r2SCAN gives LiCuF2 in R-3m a VB1–VB2 splitting of 0.87 eV.